With r²SCAN, we obtain for Pd at the Σ13 (320)[001] symmetric tilt grain boundary in fcc Cu (substituting on the most open Cu site, one solute atom per 0.69 nm²) (remark: this method missed its lab check) an impurity segregation energy with respect to the substitutional position in bulk Cu (negative = attractive) of -0.39 eV.